DFT results

Formula, Case, Functional, Remark, "ε(+3/+1) − E_VBM, a-InGaZnO4 [eV]"
an O vacancy with added H near the interface of amorphous Al2O3 on amorphous InGaZnO4, 1.5 Å into the amorphous InGaZnO4 from interface 1, r²SCAN, one site in one model; one charge is only metastable; the glass itself may hold the carrier; the passivant doesn't stay bonded at the defect; a nearby site is lower; a lower state of another sort isn't counted; the same calculation in HSE06 missed its lab check, 1.71